Simulation summary

We ran RPBE on rescaled r²SCAN geometries on the V_Si–H complex in TaSi₂ in P6₂22 (H adjacent to 2 Ta and 2 Si) (remark: not checked against measurements) and found that its binding energy of interstitial hydrogen to the vacancy excluding ZPE (positive for attraction) is 0.92 eV and its energy released when the vacancy captures an interstitial H atom (positive if exothermic, with r²SCAN zero-point correction) is 0.95 eV.